[r2SCAN + spin-orbit coupling + Boltzmann transport] ScPtGa [Pnma, No. 62] (remark: the same calculation in r2SCAN missed its lab check): EMFP at 295 K, ∥ a (ρλ product / phonon-limited resistivity) = 4.23 nm, phonon-limited electron mean free path at 295 K along the b axis, calculated as ρλ divided by the phonon-limited resistivity = 4.91 nm, λ_c at 295 K, electron mean free path from (ρλ)_c/ρ_ph,c = 5.38 nm, a-axis electron mean free path at 295 K (current-weighted average) = 4.79 nm, electron mean free path along [010], weighted by contribution to the current, at 295 K = 5.26 nm, current-weighted electron mean free path along the c axis at 295 K = 6.10 nm
[r2SCAN + Boltzmann transport] Pd2In [Pnma] (remark: this method missed its lab check): EMFP at 295 K, ∥ a (ρλ product / phonon-limited resistivity) = 9.50 nm, phonon-limited electron mean free path at 295 K along the b axis, calculated as ρλ divided by the phonon-limited resistivity = 11.2 nm, λ_c at 295 K, electron mean free path from (ρλ)_c/ρ_ph,c = 13.8 nm, a-axis electron mean free path at 295 K (current-weighted average) = 11.3 nm, electron mean free path along [010], weighted by contribution to the current, at 295 K = 12.8 nm, current-weighted electron mean free path along the c axis at 295 K = 15.9 nm